Simulation summary

When orthorhombic ordered InAs0.25Sb0.75 [Fmm2] is calculated with PBEsol, the average volume per atom is 33 Å³ per atom.